Calculated properties

crystal; system; method; remark; C_Q(⁶⁷Zn) [MHz]
amorphous InGaZnO4; "Zn atom (bonded to 4 O; 3.24 Å from the defect) at an O vacancy holding two H (charge 0; as two H on metals; the missing O was bonded to 2 In, 1 Ga and 1 Zn; nearest metals Ga at 2.1 Å, In at 2.2 Å, Zn at 2.3 Å, In at 2.5 Å and Zn at 3.2 Å)"; LAK on r2SCAN geometries; "such values missed their lab check; a learned potential made the glass; the sign means little, as η is near 1"; -22.6